First-principles data

| compound | space group | functional | Rh-4d N(EF) per eV per Rh atom | Ir-5d N(EF) per eV per Ir atom |
|---|---|---|---|---|
| Rh₃Ir₇ | C2/m, monoclinic | r²SCAN | 0.91 | 0.92 |